1. single-atom H adsorbate on free-standing penta-PdSe2 monolayer: hybrid DFT (HSE06) stable charge state at midgap Fermi level 0.00 e, highest thermodynamically stable charge state 1 e, lowest stable charge state -1 e
2. amorphous Si3N4 with 4.3 NH2 and 4.3 NH per nm², reaction N-H* + Ru(tmm)(CO)3 → N-Ru(CO)3(tmm·H)* (Ru(tmm)(CO)3 = tricarbonyl(trimethylenemethane)ruthenium) at a full inhibitor layer of butylamine (bound by BuNH2 → C4H11N*; 1.7 per nm²), less one molecule per cell,, 1.16 nm² cell, gas at 10 Pa: transition-state theory on r2SCAN+rVV10 (remark: not checked against measurements; a lower path may exist; from a constrained structure, not a true saddle; its edge-sharing tetrahedra may be unusually reactive; one patch of a glass that a learned potential made; the slab has a lower form; the true top may be higher; with estimated vibrations) log10 of the prefactor of the reaction from the adsorbed state in s⁻¹ at 250 °C 13.2, lg(k/s⁻¹) for the reaction starting from the adsorbed state, 250 °C 4.1
3. S substituting for Al at the metastable form of the coincidence interface of RuAl(110) with O-terminated α-quartz SiO2(0001), one solute atom per 1.26 nm², matched at 10:6 surface cells, rotated by 0°, SiO2 strained by 1.1% and -1%: RPBE (remark: the same calculation in r2SCAN missed its lab check; an idealized interface, with no sites tried inside the SiO2; the partner has distorted; the clean interface may be only metastable; the host has moments that may be an artifact; the interface was relaxed in a higher electronic state; the conductor would break within itself first; the fracture surfaces are metastable; the bare oxygen-rich face may have a lower form) Rice-Wang ΔW_sep per solute, solute retained on the cleaved RuAl surface (< 0 embrittling) -1.05 eV
4. reaction Mg(SH)2(g) + e⁻ → Mg(SH)(g) + SH⁺(g) + 2e⁻: ωB97M-V//ωB97X-D3(BJ) (remark: not checked against measurements) Eth (thermochemical, 0 K) 14.01 eV
5. zinc-blende InP in F-43m, C on P's site, with the pure elements as reservoirs: hybrid DFT (HSE06) (remark: not checked against measurements) midgap formation energy 3.31 eV, most stable charge state with the Fermi level at midgap -1 e, defect formation energy ΔHD,q (q = -1, EF = EV) 4.02 eV
6. gas-phase reaction MoF6 + H2 → MoHF5 + HF: PBE0-D3(BJ) size of the imaginary frequency along the reaction coordinate at the transition state 945 cm⁻¹, transition-state H-H bond length (bond being broken) 0.952 Å, dTS(Mo-F), breaking bond 2.107 Å, d(F-H) of the forming bond in the transition state 1.211 Å, d(Mo-H) of the forming bond in the transition state 1.877 Å
7. hydroxylated α-cristobalite SiO2(101) with 4.9 single silanols per nm², after adsorption of 1.2 HCl per nm², reaction HCl(g) → HCl(surface, split or whole), 1.63 nm² cell: rev-vdW-DF2//r2SCAN+rVV10 (remark: not checked against measurements) average reaction energy from zero to this coverage -0.49 eV, incremental reaction energy, averaged from 0.6 per nm² up to this coverage -0.53 eV
8. a-In–Ga–Zn–O with cation ratio In:Ga:Zn = 3:1:2, Zn atom (bonded to 4 O at 1.92 to 2.14 Å), defect-free, quenched sample 5: r2SCAN with semicore states (remark: such values missed their lab check; a learned potential made the glass) C_Q(⁶⁷Zn) 27.2 MHz
9. Nb (niobium metal) in Im-3m: RPBE on rescaled r2SCAN geometries bulk density of states at the Fermi energy 1.55 states/(eV atom)
10. atomic Cl adsorbed on Si-terminated C54-TiSi2(111) precovered with 17.6 Ti per nm², 1.36 nm² cell: rev-vdW-DF2 (remark: the program warned about an electronic state) sum of net atomic Bader charges over the adsorbate -0.76 e, work-function difference between the surface with and without the adsorbate 0.14 eV, highest harmonic vibrational frequency of the adsorbate 230 cm⁻¹
11. bare Ru(0001) versus amorphous SiO2 with 4.1 OH per nm², initial uptake of tricarbonyl(trimethylenemethane)ruthenium after the inhibitor benzaldehyde (100 Pa; a full layer wherever it stays), precursor at 10 Pa: transition-state theory on rev-vdW-DF2//r2SCAN+rVV10 (no better than guessing on published processes) (remark: this method missed its lab check on sticking probabilities; first steps on ideal surfaces, not a film's selectivity; one patch of a glass that a learned potential made; the limits are for a further step that takes 1 s or no time; the reference surface relaxed to a lower form; the slab has a lower form; this approach missed its lab check on selectivity; uptake on Ru(0001) may be too high) lower estimate of log10 of the relative uptake rate, Ru(0001) vs. SiO2, at T = 250 °C -8.6, lower estimate of log10 of the relative uptake rate, Ru(0001) vs. SiO2, at T = 350 °C -7.1, upper end of the range of log10(rate on Ru(0001) / rate on SiO2) for uptake at 250 °C -6.2, upper end of the range of log10(rate on Ru(0001) / rate on SiO2) for uptake at 350 °C -3.1
12. Al at an W site in a-W2N, mean over sites: DFT (r2SCAN) (remark: not checked against measurements; a learned potential made the glass; some hops end in hardly any well; some hops don't start from their lowest state; sites were chosen for an easy hop of the host's atom) vacancy-mediated migration barrier into an adjacent W vacancy 0.91 eV, activation energy of the vacancy hop relative to that of W itself (difference in barriers minus vacancy binding) -0.75 eV
13. (001) rs-MgO/rs-BeO SL, 2 and 1 cation planes in turn, stress-free, space group Cmc21, pseudocubic axes a ≤ b, single domain at 0 K and fixed strain: DFT (LDA) (remark: not checked against measurements; the rock-salt cell is probably only metastable; functionals give different forms of the rock-salt cell; functionals give different space groups; r2SCAN+rVV10 misses the rise in permittivity seen in real (Be,Mg)O films) finite-field dielectric constant along the stacking direction between ±1 MV/cm 33.2, dielectric polarisation induced along the layer normal by a 1 MV cm⁻¹ field 2.85 μC cm⁻², volumetric energy density on charging to 1 MV cm⁻¹ perpendicular to the layer planes 1.41 J/cm³
14. clean molybdenum (110) surface, ordered monolayer of the carboxylic acid C11H5F17O2 (R-COOH → RCOO* + ½ H2, R = 1H,1H,2H,2H-perfluorodecyl), 2.38 molecules per nm², 1 per cell: BEEF-vdW on rev-vdW-DF2 geometries (remark: not checked against measurements) WF of the uncoated surface 4.79 eV
15. one additional Cl atom incorporated in an amorphous Ti37Al27C36 matrix, in one cell, at the most stable site, with nearby atoms Ti 2.45, Ti 2.48, Ti 2.57 Å away, without zero-point energy: RPBE on rescaled r2SCAN geometries (remark: not checked against measurements; a site's energy may be too low, if the glass itself settled; a most stable site has a host atom moved to another place, and a lower one may have been missed; a learned potential made the glass) lowest site solution energy per atom referenced to gaseous Cl2 -0.03 eV
16. ordinary oxygen site in the vicinity of the interface of amorphous Al2O3 on amorphous InGa3Zn2O8, 4.0 Å into the amorphous InGa3Zn2O8 from interface 1, total charge +1, reaction: O-H → H on another O, sought towards the channel's middle: HISS (remark: one path at one site in one model; the products have a lower arrangement; not checked against measurements) backward barrier 0.67 eV, reaction energy, ΔE -0.61 eV
17. additional ruthenium atom in the amorphous AlN matrix, charge 0, mean over cells: HSE06 on r2SCAN geometries (remark: not checked against measurements; a learned potential made the glass; charge or spin leaves the guest in some cells) Em for migration 10 Å away from the lowest-energy site 3.31 eV
18. amorphous indium zinc oxide with an atomic In:Zn ratio of 1:3, O vacancy (charge +1; the missing O was bonded to 2 In and 2 Zn; nearest metals Zn at 1.8 Å, In at 2.1 Å, Zn at 2.2 Å, In at 2.9 Å and Zn at 3.0 Å): HSE06 on r2SCAN geometries (remark: not checked against measurements; a learned potential made the glass; it may ionize in a larger cell; this form is never the stable one in HSE06) standard deviation σ of the entire In, Ga and H hyperfine pattern in ESR 133.3 mT, standard deviation of the full EPR spectrum due to In, Ga and H hyperfine splittings excluding the largest-contributing nucleus 9.3 mT, participation ratio (PR) of the spin density as a fraction of a roughly 150-atom cell 0.069
19. AlP in F-43m, In on Al's site at the intrinsic stacking fault on (111), charge 0, relative to its site in the bulk: PBEsol on rescaled r2SCAN geometries (VASP) (remark: not checked against measurements) E_site at d = 0.4 Å from the fault center (cation-face side, hexagonal layer) -0.009 eV, site energy at 2.8 Å from the fault center toward the anion face (hexagonal stacking) -0.015 eV
20. gas-phase reaction Ni(CH2CHCH2)Cp → NiCp + CH2CHCH2: optB88-vdW//PBE0-D3(BJ) (remark: not checked against measurements) 298 K enthalpy of reaction 347.1 kJ/mol
21. Si substituting for Ga near the a-Al2O3/a-InGaZnO4 interface, 2.1 Å into the amorphous InGaZnO4 from interface 1: HISS (remark: one site in one model; shallow levels aren't counted) stable charge state q for any EF in the a-InGaZnO4 gap 1 e
22. reaction In(CF3)3(g) → In(CF3)2(g) + CF3(g): ωB97M-V//ωB97X-D3(BJ) (remark: not checked against measurements) dissociation energy at 0 K 2.54 eV
23. the gas-phase reaction Zn(N(CH3)2)(C2H5) → ZnH(C2H5) + CH3NCH2: r2SCAN-D4//PBE0-D3(BJ) (remark: not checked against measurements) 298 K enthalpy of reaction 109.0 kJ/mol
24. CuZrSiAs in P4/nmm, r2SCAN structure: hybrid DFT (HSE06) average Fermi velocity 8.16 ×10⁵ m/s
25. SiI2* on Co/Si-terminated CoSi(100) precovered with 7.7 O*/nm², 1.17 nm² cell: RPBE//rev-vdW-DF2 (remark: the same calculation in rev-vdW-DF2 missed its lab check on clean surfaces; the surface itself rearranges; the layer rearranges into a higher form than its reference, and a lower one may exist; the layer has a lower arrangement that the search missed) adsorption energy E_ads (negative = bound) -1.44 eV
26. wurtzite aluminum nitride in P63mc, Hf hopping between interstitial positions, path: the lowest for long-range travel within one plane, charge +2: DFT (r2SCAN) (remark: a rival form or path lies close; not checked against measurements) pressure derivative of the migration barrier, dE_m/dP -0.2 Å3, strain derivative of the migration barrier for biaxial strain in the (001) plane (tensile positive) -83 meV/%, minimum strain derivative of the migration barrier over orientations, uniaxial stress along [100] (tensile strain positive) -78 meV/%, highest change in migration barrier per unit tensile strain over all orientations, uniaxial stress along [100] 42 meV/%
27. orthorhombic Cu2GeSe3 in Imm2, r2SCAN structure, axes a < c < b: PBEsol + Boltzmann transport with a constant mean free path (remark: the same calculation in r2SCAN missed its lab check; it has a gap, or nearly one, in some functional, so may be no metal; so anisotropic that a polycrystal's value can lie far from the mean) 295 K Hall concentration (unsigned, from the mean Hall coefficient) 0.306 ×10²² cm⁻³, Hall mobility at 295 K normalized to a 1 nm mean free path 2.10 cm²/Vs
28. the reaction AlI* + H* → Al* + HI* on Al/Rh-terminated RhAl(110): RPBE//rev-vdW-DF2 (remark: this method puts whole depositions too far uphill) ΔE_rxn (species adsorbed separately) 2.15 eV
29. a-In–Ga–Zn–O with cation ratio In:Ga:Zn = 2:2:1, O atom (bonded to 2 In and 1 Ga; 3.20 Å from the defect) at interstitial H (charge -1; as H on metal; nearest metals Ga at 1.6 Å, In at 2.5 Å, Zn at 3.3 Å, Zn at 3.3 Å and In at 3.3 Å): HSE06 on r2SCAN geometries (remark: such values missed their lab check; a learned potential made the glass; usually not the lowest form at this charge) ¹⁷O quadrupolar coupling constant C_Q 6.33 MHz
30. an adlayer of EtCp on Ru(10-15), 1.69 nm² cell: RPBE//rev-vdW-DF2 (remark: not checked against measurements; a forced packing, past saturation) adsorbate formation energy averaged over the layer, 4.7 nm⁻², with chemical potentials set by CH4(g) and H2(g) 8.63 eV
31. Σ61 (650)[001] symmetric tilt grain boundary in fcc Cu: DFT-PBEsol (remark: not checked against measurements; a lower structure may exist; may depend on the cell's size) work of separation (W_sep) 3.48 J/m2
32. aqueous-phase reaction between H2O2 and GeHF2(SiH3) forming H2O and GeHF2(OSiH3), undissociated molecules at 1 mol/L in pure water, no explicit solvent: ωB97M-V/SMD//B3LYP-D4 (remark: checked against only a few measurements) G(products) − G(reactants) at 25 °C -441.2 kJ/mol, electronic reaction energy ΔE -457.5 kJ/mol